Computed values

crystal  space group  functional  electron effective mass [m_0]
barium calcium lead sulfide BaCa2Pb3S6  C2/m  DFT-PBEsol  0.28